Simulation summary

| compound | symmetry | case | theory | remark | off-site displacement of O relative to the nearest Ni site of the defect-free lattice [Å] |
|---|---|---|---|---|---|
| Al₃Ni₂ | P3̄m1 | O at a vacancy of Ni near Ni on Al's site, replacing a single Al atom at Wyckoff position 2d | DFT (r2SCAN) | another form has nearly the same energy | 1.15 |